WMo2S5Te (P3m1), As substituting for Te, 1 in 7
functional: HSE06
remark: doubtful: it includes the strain energy of another functional's geometry
energy of substitution: 0.30 eV

ordered Hg0.6Zn0.4Te (C2, No. 5)
functional: GGA-PBEsol
V/N: 31.6 Å3/atom

TaTi3V6Cu2 (R3m, No. 160)
functional: r2SCAN+SOC
remark: doubtful: it includes the strain energy of another functional's geometry
E_mix (ref. Ti2V3Cu and Ta2V3Cu, both R-3m): 3.640 meV/atom

GeSiC3 (Cm, No. 8), neutral germanium-on-silicon antisite, 50 atoms per supercell
functional: GFN1-xTB (tight binding)
average DOS within approximately ±0.4 eV of the Fermi level: 0.072 states/eV per atom

Ta3Ru4Al(11-20) (R-3m, No. 166), 4.4 Å thick
functional: r²SCAN
γ_surf: 2.37 J/m²

Mg3RhGa2 (Immm)
functional: WC
average DOS within approximately ±0.2 eV of the Fermi level: 0.453 states/eV per atom

Cs2NiBr5(100) (I4mm, No. 107), 7.5 Å thick
functional: HISS
magnetic moment per atom: 0.12 Bohr magnetons per atom

VZn2CdGa3 (C2/m, No. 12)
functional: r²SCAN
Debye temperature (elastic): 364.3 K